formula	symmetry	case	method	remark	result
baddeleyite-type HfO₂	-	In–Zr complex (In(Hf)–Zr(Hf)), charge +1, spin 1, about C1 symmetry, nucleus: Hf with 7 O at 2.07 to 2.19 Å, 3.71 Å from the atom with the most spin	HSE	-	net spin on the atom (in its Voronoi cell) -0.018 electrons; net s spin on the atom (in its PAW sphere) -0.001 electrons; net p spin on the atom (in its PAW sphere) -0.001 electrons; net d spin on the atom (in its PAW sphere) -0.018 electrons
4H-SiC	P63mc	Mg on Si's site next to N on C's site, 4H polytype, charge +1, spin 1, on the hexagonal site of C and the quasi-cubic site of Si, about Cs symmetry, nucleus: Si with 4 C at 1.85 to 1.88 Å, 1.85 Å from the atom with the most spin, mean of 2 alike, the higher in isotropic coupling's size of 2 such	HSE	-	net spin on the atom (in its Voronoi cell) -0.002 electrons; net s spin on the atom (in its PAW sphere) -0.003 electrons; net p spin on the atom (in its PAW sphere) -0.006 electrons; net d spin on the atom (in its PAW sphere) 0.007 electrons
diamond cubic Si	Fd3̄m, No. 227	Au–Te complex (Au(Si)–Te(Si)), charge +1, spin 1, about C3v symmetry, nucleus: Si with 4 Si at 2.34 to 2.36 Å, 5.79 Å from the atom with the most spin, mean of 3 alike	HSE	the ground state is unsure	net spin on the atom (in its Voronoi cell) 0.020 electrons; net s spin on the atom (in its PAW sphere) 0.001 electrons; net p spin on the atom (in its PAW sphere) 0.009 electrons; net d spin on the atom (in its PAW sphere) 0.001 electrons
hafnon (HfSiO₄)	-	Mn-for-Hf substitution (Mn(Hf)), charge +2, spin 5/2, about Cs symmetry, nucleus: Si with 4 O at 1.60 to 1.64 Å, 3.51 Å from the atom with the most spin	PBEsol on HSE06 geometries	-	net spin on the atom (in its Voronoi cell) -0.007 electrons
HfZrO4	Pc	Al on Zr's site next to Ga on Hf's site, polar orthorhombic phase, Hf and Zr in alternate (001) planes, charge -1, spin 1/2, about C1 symmetry, nucleus: Hf with 7 O at 2.02 to 2.27 Å, 3.23 Å from the atom with the most spin	DD-PBE0 on HSE06 geometries	this charge is never the stable one	net spin on the atom (in its Voronoi cell) -0.002 electrons
baddeleyite (ZrO₂)	-	Ru-for-Zr substitution (Ru(Zr)), charge +1, spin 3/2, about C1 symmetry, nucleus: Zr with 7 O at 2.05 to 2.33 Å, 3.37 Å from the atom with the most spin	r²SCAN on HSE06 geometries	-	net spin on the atom (in its Voronoi cell) 0.006 electrons
diamond-cubic Ge	Fd3̄m, No. 227	Bi–C complex (Bi(Ge)–C(Ge)), at the measured lattice, charge 0, spin 1/2, about C3v symmetry, nucleus: Ge with 4 Ge at 2.45 Å, 10.5 Å from the atom with the most spin, mean of 3 alike	r²SCAN on HSE06 geometries	-	net spin on the atom (in its Voronoi cell) 0.009 electrons
wurtzite GaN	-	Cd–Mg complex (Cd(Ga)–Mg(Ga)), charge 0, spin 1, about Cs symmetry, nucleus: Cd with 4 N at 2.12 to 2.21 Å, part of the defect, 2.21 Å from the atom with the most spin	r²SCAN on HSE06 geometries	-	net spin on the atom (in its Voronoi cell) 0.072 electrons
3C-GaP	-	N–vacancy complex (N(P)–V(Ga)), charge -2, spin 1/2, about C1 symmetry, nucleus: P with 3 Ga at 2.34 to 2.37 Å, with the most spin	r²SCAN on HSE06 geometries	-	net spin on the atom (in its Voronoi cell) 0.373 electrons